DFT (r2SCAN) gives tetragonal BaIrSn2Ge [I4mm, #107] a theoretical band gap with SOC of 0.00 eV.

DFT (r2SCAN) predicts that PaTcIn [C2/m] has a volume of 22 A^3/atom.

DFT (r2SCAN) predicts that orthorhombic Sc2HfCo2 [Cmmm, #65] has a N(EF) including spin-orbit coupling of 0.51 per eV per atom and an atomisation energy per atom including spin-orbit effects of 4.90 eV atom⁻¹.

DFT (r2SCAN) predicts that Zr2MnNi9 [P4/mmm] has a modulus of the manganese nuclear quadrupole coupling e²Qq/h of 2.83 MHz and a highest-frequency Mn NQR line of 0.848 MHz.

DFT (r2SCAN) gives Zr2OS3 [C2/m] a heat of formation of -2.2 eV atom⁻¹.

DFT (r2SCAN) predicts that hexagonal BaAcAg4 [P6/mmm, #191] has a bandwidth of hyperbolic dispersion of 0.00 eV and an average interband ε₂ between 800 and 2500 nm of 30.

hybrid DFT (HSE06) gives m-MgB12C2 a theoretical E_gap of 3.3 eV.

DFT (r2SCAN) gives orthorhombic Nb6VMo5 [Immm, #71] (remark: metallic, and in good metals electrons carry most of the heat) a Pugh ratio (K/G) of 2.81, a longitudinal wave velocity of 5.79 km/s, a vt of 2.85 km/s, an average sound velocity of 3.20 km/s, a Debye temperature of 373 K and a minimal lattice thermal conductivity (k_min) of 0.98 W/(m K).

DFT (r2SCAN) gives monoclinic Ag2V2O7 [C2/m, #12] a largest magnetic moment from the spin density integrated over an atomic sphere of 0.35 Bohr magnetons.

r²SCAN+rVV10 predicts that rhombohedral NaAg2AsCl6 [R3, #146] has a mn* parallel to the (001) plane of 1.6 m0 and an electron mass parallel to the c-axis of 4.1 m0.

r²SCAN+rVV10 predicts that tetragonal PbS [I4/mmm, #139] has a mean atoms-in-molecules (AIM) charge on Pb of 1.01 e and a mean atoms-in-molecules (AIM) charge on S of -1.01 e.

DFT (r2SCAN) gives rhombohedral Ba2PtCu6Ga [R-3m, #166] a ρλ along the worst axis of 23.1 ×10⁻¹⁶ Ω m².

r²SCAN+rVV10 predicts that monoclinic RhBrCl2 [C2/m, #12] has a zz component of the Cl electric-field-gradient tensor in its principal axis system of -20.7 ×10²¹ V/m², a (Vxx − Vyy)/Vzz at the Cl site of 0.33, a modulus of the chlorine nuclear quadrupole coupling e²Qq/h of 41.0 MHz and a highest-frequency Cl NQR line of 20.9 MHz.

DFT (r2SCAN) predicts that monoclinic NaGd2OsO6 [P21/c, #14] has an electron effective mass me* along the b direction of 2.5 m0 and an electron mass in a direction 21° away from the perpendicular to the b–c plane of 4.8 m0.

r²SCAN+rVV10 shifted to the HSE06 gap gives tetragonal Fr2Rb2OAt2 [I4/mmm, #139] a theoretical absorption onset relative to the band gap of 0.19 eV, an energy at which direct absorption first reaches 10 per micrometre of 4.33 eV, a linear absorption coefficient (direct transitions, 589 nm) of 1.3 per μm and a η_max of an ideal 0.5 μm thick solar cell (direct transitions only) of 18.2 %.

DFT (r2SCAN) predicts that tetragonal TbRu2P2 [I4/mmm, #139] has a heat of formation of -1.1 eV atom⁻¹.

DFT (r2SCAN) gives kappa-phase Hf9Mo4S an incompressibility of 140 GPa.

DFT (r2SCAN) predicts that hexagonal Y4BiN3 [P63/mmc, #194] has a λ at the reflectance dip of 460 nm and a minimum reflectance of the dip of 17 %.

r²SCAN+U predicts that tetragonal La2MoO5 [P4/m, #83] has a 2p orbital population per O atom (occupied states) of 4.8 and a band center ε_2p − E_VBM of occupied O states of -3.59 eV.

DFT (r2SCAN) gives Pd5ZnSe [P4/mmm] an ε2^inter(3 eV) of 11 and an ε2^inter(5 eV) of 5.0.

DFT (r2SCAN) gives cubic SrYIr4 [F-43m, #216] an unscreened Drude plasma energy of 3.39 eV, a first (lowest) plasmon energy of 7.09 eV, a −ε1/ε2 at 633 nm of 0.43, a solar-weighted absorptance of an optically thick sample of 32 %, a luminous transmittance of a 10 nm thick film of 15 % and an average interband ε₂ between 800 and 2500 nm of 56.

DFT (r2SCAN) predicts that BaAuGa2Sn [I4mm] has a minimum gold–gallium bond distance d_min of 2.63 Å, a minimum gold–tin bond distance d_min of 2.80 Å and a minimum barium–gallium bond distance d_min of 3.56 Å.

DFT (r2SCAN) gives hexagonal LaPd6Sb4 [P-6m2, #187] a ρλ along the worst axis of 28.3 ×10⁻¹⁶ Ω m².

DFT (r2SCAN) gives CuAuF5 [P-1] a minimum copper–fluorine bond distance d_min of 1.86 Å and a minimum gold–fluorine bond distance d_min of 1.94 Å.

DFT (r2SCAN) predicts that CuCNH2S2 [P212121] has an energy above the ground-state hull of 93 meV per atom, an energy of cohesion of 3.98 eV atom⁻¹ and a ρ of 2.76 g/cm3.

DFT (r2SCAN) predicts that orthorhombic La4PdN2 [Cmcm, #63] has a 2p orbital population per N atom (occupied states) of 3.9 and an occupied N 2p band centre relative to EF of -2.86 eV.

r²SCAN+rVV10 gives Y4NiTe3 [Cmmm] a shear modulus of 35.6 GPa, an elastic modulus of 89.9 GPa, a ν of 0.26, a ρ of 5.98 g/cm3, a B of 63.1 GPa and a universal anisotropy of 0.85.

DFT (r2SCAN) gives orthorhombic Ca3Rh2Ga9 [Immm, #71] a heat of formation of -0.6 eV atom⁻¹.

DFT (r2SCAN) gives SrGa2Al2 [I4/mmm] a CIELAB lightness L* of 81, a CIE a* of 1, a CIE 1976 b* coordinate of -2 and a chroma C* of 2.

DFT (r2SCAN) gives monoclinic Pb2In(PO4)(P2O7) [P21/c, #14] a stiffness coefficient c44 of 27.2 GPa, a stiffness coefficient c55 of 31.1 GPa, a stiffness coefficient c66 of 32.0 GPa, a stiffness coefficient c15 of 4.9 GPa, a stiffness coefficient c25 of 6.4 GPa and a stiffness coefficient c35 of 15.1 GPa.

DFT (r2SCAN) gives Y6Ir2Ge [Immm] a ρλ along the worst axis of 50.6 ×10⁻¹⁶ Ω m².

DFT (r2SCAN) gives rhombohedral V3W3Al2 [R32, #155] an unscreened Drude plasma energy of 2.54 eV, a first (lowest) plasmon energy of 21.18 eV, a solar-weighted absorptance of an optically thick sample of 39 %, a luminous transmittance of a 10 nm thick film of 15 %, a bandwidth of hyperbolic dispersion of 0.00 eV and an average interband ε₂ between 800 and 2500 nm of 48.